Simulation summary

Cu2O(100) with 5.6 bridging OH per nm² (a model of copper's native oxide), reaction O-H* + Ru(tmm)(CO)3 → O-Ru(CO)3(tmm·H)* (Ru(tmm)(CO)3 = tricarbonyl(trimethylenemethane)ruthenium) at a full inhibitor layer of bis(dimethylamino)dimethylsilane (bound by SiMe2(NMe2)2 + H* → SiC4H12N* + C2H7N; 1.4 per nm²), less one molecule per cell,, 1.43 nm² cell, gas at 10 Pa by transition-state theory on optB88-vdW//r2SCAN+rVV10 (remark: not checked against measurements; the product can fall back, so it assumes a further step that takes 1 s; with estimated vibrations) => log10 of the net rate per site in s⁻¹, ignoring competing reactions (150 °C) -7.7, log10 of the net rate per site in s⁻¹, ignoring competing reactions (250 °C) -8.9, log10 of the net rate per site in s⁻¹, ignoring competing reactions (350 °C) -9.6
interstitial H in amorphous In-Ga-Zn oxide (In:Ga:Zn = 2:2:1) by r2SCAN meta-GGA (remark: a learned potential made the glass; not checked against measurements; the RPA puts such levels lower in energy; some of its traps are shallow in r2SCAN, and may ionise in a larger cell) => standard deviation over samples of the transition level (+1/-1, between each charge's most stable site) 0.20 eV